Calculated properties

Within r2SCAN+rVV10, a freestanding (011)-oriented monoclinic Hf₀.₅Zr₀.₅O₂ (P21/c) thin film with a thickness of 10 cation layers (alternately stacked hafnium and zirconium planes, uncoated) (remark: this method missed its lab check) is found to have a (d_1,2 − d_bulk)/d_bulk for cation planes numbered from the surface (mean over both sides of the slab) of -17.4 %, a (d_2,3 − d_bulk)/d_bulk for cation planes numbered from the surface (mean over both sides of the slab) of 6.0 %, a (d_3,4 − d_bulk)/d_bulk for cation planes numbered from the surface (mean over both sides of the slab) of -2.9 %, a (d_4,5 − d_bulk)/d_bulk for cation planes numbered from the surface (mean over both sides of the slab) of 1.0 % and a (d_5,6 − d_bulk)/d_bulk for cation planes numbered from the surface (mean over both sides of the slab) of -1.2 %. a free-standing HfO₂ slab (parent phase: polar orthorhombic Pca21, orientation: (001), cation layers: 8) (c-axis polarization, per 26 Å² cell: 1 extra OH⁻ on the positive side, 1 extra H⁺ on the negative side) was studied in r2SCAN+rVV10 (remark: not checked against measurements), where its bulk-referenced out-of-plane strain between cation planes 1 and 2 (labeled from the face with positive bound polarization charge) equals -4.0 %, its bulk-referenced out-of-plane strain between cation planes 2 and 3 (labeled from the face with positive bound polarization charge) equals -0.7 %, its bulk-referenced out-of-plane strain between cation planes 3 and 4 (labeled from the face with positive bound polarization charge) equals -0.5 %, its bulk-referenced out-of-plane strain between cation planes 4 and 5 (labeled from the face with positive bound polarization charge) equals -0.2 %, its bulk-referenced out-of-plane strain between cation planes 5 and 6 (labeled from the face with positive bound polarization charge) equals -0.3 % and its bulk-referenced out-of-plane strain between cation planes 6 and 7 (labeled from the face with positive bound polarization charge) equals 0.4 %. a free-standing (100) film of 6 cation layers cut from antipolar orthorhombic (Pbca) ZrO2 (indexed on a 10.1 × 5.3 × 5.1 Å cell, with 1 × (3 O replaced by 2 N) on each face per 27 Å² cell) was studied in r2SCAN+rVV10 (remark: not checked against measurements), where its (d_1,2 − d_bulk)/d_bulk for cation planes numbered from the surface (mean over both sides of the slab) equals -8.7 %, its (d_2,3 − d_bulk)/d_bulk for cation planes numbered from the surface (mean over both sides of the slab) equals -0.3 % and its (d_3,4 − d_bulk)/d_bulk for cation planes numbered from the surface (mean over both sides of the slab) equals -0.2 %. Within r2SCAN+rVV10, a free-standing (010) film of 7 cation layers cut from brookite (Pbca) TiO2 (indexed on a 9.2 × 5.4 × 5.1 Å cell, bare) (remark: this method missed its lab check) is found to have a (d_1,2 − d_bulk)/d_bulk for cation planes numbered from the surface (mean over both sides of the slab) of -1.0 %, a (d_2,3 − d_bulk)/d_bulk for cation planes numbered from the surface (mean over both sides of the slab) of 0.0 % and a (d_3,4 − d_bulk)/d_bulk for cation planes numbered from the surface (mean over both sides of the slab) of 0.0 %. a free-standing α-Al₂O₃(112̄0) thin film (corundum, R3̄c, 6 cation layers) (indices for (a, b, c) = (4.8, 4.8, 13.0) Å, 4 HF(ads) per 36 Å² on each side) was studied in r2SCAN+rVV10 (remark: not checked against measurements), where its (d_1,2 − d_bulk)/d_bulk for cation planes numbered from the surface (mean over both sides of the slab) equals 0.4 %, its (d_2,3 − d_bulk)/d_bulk for cation planes numbered from the surface (mean over both sides of the slab) equals -0.1 % and its (d_3,4 − d_bulk)/d_bulk for cation planes numbered from the surface (mean over both sides of the slab) equals 0.0 %. a (001)-cut slab of alpha-PbO₂-type SnO₂ (Pbcn) with 7 cationic layers and vacuum on both sides (Miller indices referred to a 4.7 × 5.7 × 5.2 Å cell, clean surface) was studied in r2SCAN+rVV10 (remark: this method missed its lab check), where its (d_1,2 − d_bulk)/d_bulk for cation planes numbered from the surface (mean over both sides of the slab) equals -0.4 %, its (d_2,3 − d_bulk)/d_bulk for cation planes numbered from the surface (mean over both sides of the slab) equals 0.3 % and its (d_3,4 − d_bulk)/d_bulk for cation planes numbered from the surface (mean over both sides of the slab) equals -0.1 %. a free-standing (110) film of 4 cation layers cut from α-PbO2-type (Pbcn) GeO2 (indexed on a 4.3 × 5.3 × 4.8 Å cell, bare) was studied in r2SCAN+rVV10 (remark: this method missed its lab check), where its (d_1,2 − d_bulk)/d_bulk for cation planes numbered from the surface (mean over both sides of the slab) equals -0.7 % and its (d_2,3 − d_bulk)/d_bulk for cation planes numbered from the surface (mean over both sides of the slab) equals -0.5 %. Within r2SCAN+rVV10, a freestanding AlN thin film with (101̄0) orientation and 6 cation layers derived from the wurtzite structure (P63mc) (2×1 supercell, 1 H₂O adsorbed on each surface per 31 Å² cell) (remark: not checked against measurements) is found to have a (d_1,2 − d_bulk)/d_bulk for cation planes numbered from the surface (mean over both sides of the slab) of 0.1 %, a (d_2,3 − d_bulk)/d_bulk for cation planes numbered from the surface (mean over both sides of the slab) of -0.1 % and a (d_3,4 − d_bulk)/d_bulk for cation planes numbered from the surface (mean over both sides of the slab) of 0.0 %.